First-principles data

Crystal & Symmetry & Case & Theory & Remark & Result \\
\hline
β-gallia & C2/m & Ni$_{\mathrm{Ga}}$ center, octahedrally coordinated Ga site, q = +1, defect density 1e20 cm⁻³, without phonon-carrier scattering, orientation-averaged & PBEsol (partly with r²SCAN force constants) + T-matrix and Boltzmann transport & the same calculation in r2SCAN missed its lab check on dopants that give free carriers; the defect's scattering is probably a little low; the change in the bonds probably reaches beyond the atoms calculated & lattice thermal conductivity at 200 K 25.6 W/(m K); lattice thermal conductivity at 400 K 11.6 W/(m K); lattice thermal conductivity at 600 K 7.59 W/(m K) \\
amorphous Ga-Zn oxide (Ga:Zn = 1:2) & - & O atom (bonded to 3 Ga; 3.76 Å from the defect) at interstitial H (charge +1; as a hydroxyl; nearest metals Ga at 2.5 Å, Zn at 2.6 Å, Zn at 2.7 Å, Ga at 2.8 Å and Zn at 3.0 Å) & HSE06 on r²SCAN geometries & such values missed their lab check; a learned potential made the glass; includes a lasting rearrangement of the glass & quadrupole coupling C_Q of ¹⁷O 5.00 MHz \\
amorphous SiO$_{2}$ slab carrying 4.1 F atoms per nm² of surface & - & etch step (*O)2SiF2 + H(g) → (*O)SiF2• + *OH (H• breaking the Si-O back bond, from the O side), reactant geometry around one Si of the site: r(Si-F) = 1.56, 1.58 Å, r(Si-O) = 1.60, 1.61 Å, the 1.61 Å bond dissociates, in-plane cell area 1.45 nm² & HSE06-D3(BJ)//r²SCAN+rVV10 & not checked against measurements; one patch of a glass that a learned potential made; one site of one small amorphous model; the surface is metastable, as it has a lower form & adsorption energy before reaction (negative if bound) -0.02 eV \\
monoclinic hafnium dioxide & - & Sr$_{\mathrm{Hf}}$–V$_{\mathrm{O}}$ center, charge +1, spin 1/2, on the O site with 3 Hf at a mean 2.08 Å, about C1 symmetry, nucleus: Hf with 7 O at 2.06 to 2.24 Å, 3.54 Å from the atom with the most spin & PBEsol on HSE06 geometries & this charge is never the stable one & net spin on the atom (in its Voronoi cell) -0.003 electrons \\
V_O defect in the interface region of SiO$_{2}$ on Si(001) & - & 0.0 Å into the Si from interface 1, total charge 0, reaction: among the atoms of Si-Si + HCl, a step that breaks Si-Si and Cl-H and forms Si-H, Si-H and Si-Cl & HISS & one path at one site in one model; a more direct path may be much lower; not checked against measurements & forward barrier 1.27 eV; reverse barrier 0.63 eV \\
H_i in amorphous InGaZnO$_{4}$ generated with a cooling rate of 270 K/ps & - & realization no. 5 of the 168-atom cell & HSE06 (relaxed in HSE06) & a learned potential made the glass; the activation energy is too high, to judge by measurements & long-range migration barrier from the deepest site (charge +1) 0.99 eV \\
dimer-reconstructed Si(100)-(2×1) surface with each dimer atom capped by one H & - & etch step (*Si)SiCl3 + Cl(g) → *Si• + SiCl4(g) (Cl• breaking the last Si-Si back bond; once the site has reacted with 2 HCl), cell area 1.18 nm² & r²SCAN+rVV10 & this method missed its lab check on barriers; a barrierless path may exist; semilocal DFT tends to lower or remove radicals' barriers; the path was followed in a higher electronic state; without the halogen atom's spin-orbit coupling & transition-state energy (relative to the separated reactants) -0.05 eV \\
H_i close to the Si(001)–Al$_{2}$O$_{3}$ boundary & - & 6.3 Å into the amorphous Al2O3 from interface 1, the upper (001) face of Si against Al2O3, bonded to 1 O at charge +1, bonded to 2 Al at charge -1, Fermi level at the VBM of Si, against H2 molecules & HSE06 & one site in one model; includes a wider rearrangement of the stack; not converged with the cell's size; not checked against measurements & formation energy (charge +1) -0.77 eV \\
zinc-blende gallium monophosphide & F$\bar{4}$3m & N$_{\mathrm{P}}$–Zn$_{\mathrm{Ga}}$ center, charge -1, atom: N with 3 Ga at 2.01 Å and 1 Zn at 2.13 Å, part of the defect & PBEsol ΔSCF on r²SCAN geometries & such values missed their lab check; one k-point can split like atoms by about 0.3 eV & core-level N 1s binding-energy shift (relative to N on P's site at charge 0) -0.58 eV \\
GaN(10$\bar{1}$0) with coadsorbed NH$_{2}$ and H, one on each first-layer Ga and N atom, respectively & - & O atom (in O2; bonded to O, and to Ga of the surface; accepting an H bond from N) of reacted O3 (split into H2NO (with NH2 from the slab, with no bond to the surface) and O2 (on Ga)), surface coverage 1.01 nm⁻² & PBEsol ΔSCF on r²SCAN+rVV10 geometries & not checked against measurements; other products may be lower & core-level O 1s binding-energy shift (relative to O bonded to O in gaseous O3) -5.49 eV \\
gas-phase protolysis Pt(MeCp)(CH3)3 + CH3CH2OH → Pt(CH3CH2O)(MeCp)(CH3)2 + CH4 & - & - & PW6B95-D3(BJ)//ωB97X-D3(BJ) & the same calculation in ωB97M-V missed its lab check on transition metals' reaction enthalpies & reaction enthalpy at 298 K 15.8 kJ/mol \\
initial complex formed by CoCl$_{2}$ and SiH$_{2}$Cl$_{2}$ en route to Co(SiHCl$_{2}$)Cl and HCl via gas-phase silylation & - & spin multiplicity 4 & ωB97X-D3(BJ) & - & H-Cl distance (bond that the reaction forms) 3.02 Å; H-Cl Mayer bond order (bond that the reaction forms) 0.00 \\
zincite (zinc monoxide) & - & N$_{\mathrm{O}}$–Na$_{\mathrm{Zn}}$ center, charge +2, C1 symmetry, local vibrational mode: the highest of 2, mainly a stretch of O-N & r2SCAN & its lab check passed, but had no case like this & harmonic wavenumber 1440 cm-1; harmonic wavenumber (¹⁵N in place of ¹⁴N at the defect's N) 1414 cm-1; harmonic wavenumber (¹⁸O in place of ¹⁶O at an O 1.26 Å from the defect's N) 1403 cm-1 \\
amorphous In-Ga-Zn-O (In:Ga:Zn = 3:2:1) & - & In atom (bonded to 6 O at 2.07 to 2.43 Å), quenched sample no. 8, free of defects & LAK on r²SCAN geometries & such values missed their lab check, which had only other elements; a learned potential made the glass & quadrupole coupling C_Q of ¹¹⁵In 188 MHz \\
the reaction HCOOH* → HCOO* + H* on Rh(111) precovered with 2.5 Me-amd per nm² & - & 1.57 nm² cell, Me-amd: N,N'-dimethylacetamidinate & harmonic transition-state theory on r²SCAN+rVV10//rev-vdW-DF2 & the same calculation in rev-vdW-DF2 missed its lab check on clean surfaces' barriers; any barrier to entering the layer is left out; the slab's lower magnetic state isn't used & log10 of the reaction probability per collision from the gas (300 °C, if the layer doesn't block it) 0.0 \\
amorphous indium zinc oxide with an atomic In:Zn ratio of 1:3 & - & Zn atom (bonded to 5 O; 2.69 Å from the defect) at interstitial H (charge -1; as H on metal; nearest metals Zn at 1.6 Å, In at 1.9 Å, Zn at 2.7 Å, Zn at 3.0 Å and Zn at 3.1 Å) & LAK on r²SCAN geometries & such values missed their lab check; a learned potential made the glass; usually not the lowest form at this charge & quadrupole coupling C_Q of ⁶⁷Zn -17.2 MHz \\
reaction MoH2(EtCp)2* → MoH2(cyclo[C(CH2CH2)CHCHCHCH])(EtCp)* + H* on Mo(110) precovered with 9.1 CO per nm² & - & A = 1.75 nm² & RPBE//rev-vdW-DF2 & the barrier may be far too high, as the path may not begin at the reactant's lowest pose & energy of the transition state relative to the gas-phase reactant 4.34 eV; energy of the transition state less that on the clean surface, both relative to the gas 5.50 eV \\
hydroxyl-covered monoclinic ZrO$_{2}$($\bar{1}$11) with a bridging OH density of 4.5 × 10¹⁴ cm⁻² & - & surface Zr atom (bonded to H and 6 O; 1.3 Å below the adsorbate-free surface's top heavy atom) beside the adsorbed product of the step O-Zr(C5H5)(NMe2)2* → O-ZrH(C5H5)(NMe2)* + MeN=CH2 (earlier: ZrCp(NMe2)3 binds at O-H and loses NMe2 as HNMe2), surface coverage 0.75 nm⁻² & PBEsol ΔSCF on r²SCAN+rVV10 geometries & its lab check passed, but had no case like this; the product may have lower forms; less sure for a transition metal in a compound & core-level Zr 3d5/2 binding-energy shift (relative to the substrate's own line) 0.02 eV \\
transition state for gas-phase ligand exchange between TaH(CH$_{3}$)$_{2}$Cl$_{2}$ and BH$_{3}$ to give TaH$_{2}$(CH$_{3}$)Cl$_{2}$ and BH$_{2}$CH$_{3}$ & - & step 2 of the 2-step path with 2S+1 = 1 & ωB97X-D3(BJ) & - & Ta-C distance (bond that the reaction breaks) 2.48 Å; Ta-C Mayer bond order (bond that the reaction breaks) 0.36; B-H distance (bond that the reaction breaks) 1.27 Å; B-H Mayer bond order (bond that the reaction breaks) 0.62; Ta-H distance (bond that the reaction forms) 2.01 Å; Ta-H Mayer bond order (bond that the reaction forms) 0.33 \\
amorphous indium gallium oxide with an atomic In:Ga ratio of 2:1 & - & O atom (bonded to 2 In and 1 Ga; 3.84 Å from the defect) at an O vacancy (charge 0; the missing O was bonded to 4 In; nearest metals In at 1.8 Å, In at 1.9 Å, In at 2.4 Å, In at 2.5 Å and Ga at 3.5 Å) & LAK on r²SCAN geometries & such values missed their lab check; a learned potential made the glass & quadrupole coupling C_Q of ¹⁷O 4.21 MHz \\
(111)-oriented aluminum with 29.0 × 10¹⁴ fluorine atoms/cm² added to its bare surface & - & recoil ejection of F from the surface, 0.83 nm² slab at 0 K, outermost F with 2 bonds to substrate Al, launched at 10.41 eV along the outward normal, single run & r²SCAN molecular dynamics & the fragment may still share charge with the slab where its flight was stopped & force pulling the F back (at 5.35 fs) 4.01 eV/Å; force pulling the F back (at 11.3 fs) 4.05 eV/Å; force pulling the F back (at 16.98 fs) 3.19 eV/Å; force pulling the F back (at 24.87 fs) 2.21 eV/Å; force pulling the F back (at 34.03 fs) 1.32 eV/Å; force pulling the F back (at 42.61 fs) 1.04 eV/Å \\
alpha-aluminium oxide & R$\bar{3}$c & Mg$_{\mathrm{Al}}$–Zn$_{\mathrm{Al}}$ center, charge 0, spin 1, about C1 symmetry, nucleus: O with 2 Al at 1.84 to 1.93 Å, 1 Mg at 1.99 Å and 1 Zn at 2.24 Å, with the most spin & HSE06 & - & net p spin on the atom (in its PAW sphere) 0.555 electrons \\
perovskite CaTiO$_{3}$ with 1 Ca replaced by Na and 1 O by F in a supercell of 8 formula units & - & minimum-energy configuration among those sampled, fully optimized, Pm symmetry, a ≤ b ≤ c in pseudocubic notation, monodomain, clamped-cell response at 0 K & r²SCAN+rVV10 with PBEsol's Born charges and ε∞ & this method missed its lab check; the perovskite cell's tilts and polarity may come from its cation order; functionals disagree over twofold along one direction; the cell is polar, so this may be a frozen ferroelectric's response; its force constants are noisier than usual; r2SCAN+rVV10 overestimates undoped CaTiO3's permittivity & mean static permittivity 164; static permittivity along a 201; static permittivity along b 222; static permittivity along c 69.3 \\